When the carbon self-interstitial (C(i)) in zinc-blende silicon carbide (net spin moment: 1 μB for charge +1, 2 μB for charge 0) is calculated with HISS (remark: the spin is unsure), the mass-weighted displacement ΔQ between charge states +1 and 0 is 1.00 amu^½ Å and the maximum displacement of any atom between the q = +1 and q = 0 geometries is 0.07 Å.